[r2SCAN+rVV10] Pca2_1 ZrO₂:Mo with 6.25% Mo and 3.12% charge-compensating vacancies, both on the cation sublattice, fully relaxed, single Zr₂₉Mo₂O₆₄ SQS: effective coordination of Mo atoms = 5.4, average length of bonds to Mo = 1.913 Å, effective coordination of Zr atoms = 6.6, average length of bonds to Zr = 2.140 Å, effective coordination of O atoms = 3.2, average length of bonds to O = 2.114 Å
[r2SCAN+rVV10] Pca2_1 ZrO₂:Mo with 12.5% Mo and 6.25% charge-compensating vacancies, both on the cation sublattice, fully relaxed, single Zr₂₆Mo₄O₆₄ SQS: effective coordination of Mo atoms = 4.6, average length of bonds to Mo = 1.858 Å, effective coordination of Zr atoms = 6.4, average length of bonds to Zr = 2.130 Å, effective coordination of O atoms = 2.8, average length of bonds to O = 2.072 Å
[r2SCAN+rVV10] 6.25 cat.% Mo-doped tetragonal HfO₂ (P42/nmc) with compensating vacancies on 3.12% of cation sites, fully relaxed, single Hf₂₉Mo₂O₆₄ SQS (remark: the tetragonal cell is distorted, and is tetragonal only on average): effective coordination of Mo atoms = 4.6, average length of bonds to Mo = 1.842 Å, effective coordination of Hf atoms = 6.6, average length of bonds to Hf = 2.129 Å, effective coordination of O atoms = 3.1, average length of bonds to O = 2.097 Å